First-principles data

compound	space group	system	functional	remark	result	measured
nickel (Ni)	Fm-3m	(112) surface plane, unreconstructed, vicinal to (111)	LDA on rescaled PBEsol geometries	not checked against measurements	workfunction 5.19 eV	Ni (Fm-3m): work function = 5 eV (approximate, surface before oxidation)
iridium (Ir)	Fm-3m	(111) cleavage through a layer of substitutional Cr on Ir sites, 3.91 Cr per nm² or 1 per 4 primitive cells of the plane, neutral cell, cut between atomic planes 2.22 Å apart, with Cr on the relaxed surface after cleaving	DFT (r2SCAN)	r2SCAN probably overstates the clean faces' magnetism	workfunction (of the face with Cr) 5.31 eV	-
cobalt disilicide (CoSi2)	Fm-3m	(111) cleavage through a layer of substitutional Se on Si sites, fluorite-type structure, 2.05 Se per nm² or 1 per 4 primitive cells of the plane, neutral cell, cut between atomic planes 1.53 Å apart, with Si outermost on both sides, with Se on the relaxed surface after cleaving	DFT (r2SCAN)	-	workfunction (of the face with Se) 4.86 eV	-